First-principles data

Compound, Space group, Case, Functional, Electronic DOS in a window of about ±0.4 eV centered on the Fermi energy [states/eV per atom], Degree of spin polarisation around E_F [%], M_tot per cell [Bohr magnetons], Largest on-site spin moment [Bohr magnetons]
TiNbWAl₅, P4/mmm, "Fe-on-W substitution (Fe_W), 1 in every 4 substituted", HSE, 0.308, 2.08, 4.238, 3.333